First-principles data

HSE06 predicts that an O vacancy near the interface of amorphous HfO2 on amorphous In2O3 (1.0 Å into the amorphous HfO2 from interface 1) (remark: one site in one model; shallow levels aren't counted; a lower structure may be missing) has an equilibrium charge state over the entire bandgap of amorphous In$_{2}$O$_{3}$ of 2 e.